Calculated properties

SiPN₃ (#4) was studied in r²SCAN (remark: without LO-TO splitting), where its ω_max(Γ) equals 1333 cm-1.